α-cristobalite SiO2(101) with 4.9 single silanols per nm², reaction O-Cu(hfac)* + N2H4 → O-Cu(NHNH2)* + Hhfac (co-reactant's ligand exchange; following O-H* + Cu(hfac)2 → O-Cu(hfac)* + Hhfac; the grafted Cu is bonded to one O of the surface), 1.63 nm² cell | transition-state theory on HSE06-D3(BJ)//r2SCAN+rVV10 (remark: r2SCAN+rVV10 missed its lab check on barriers; the products lie above the transition state) | log10 of the rate of crossing the barrier in s⁻¹ (from the gas at 1 Torr, per free site, 400 °C) -0.6 | log10 of the rate constant of crossing the barrier in s⁻¹ (from the adsorbed state, 100 °C) -9.3 | log10 of the rate constant of crossing the barrier in s⁻¹ (from the adsorbed state, 200 °C) -4.5 | log10 of the rate constant of crossing the barrier in s⁻¹ (from the adsorbed state, 300 °C) -1.4 | log10 of the rate constant of crossing the barrier in s⁻¹ (from the adsorbed state, 400 °C) 0.8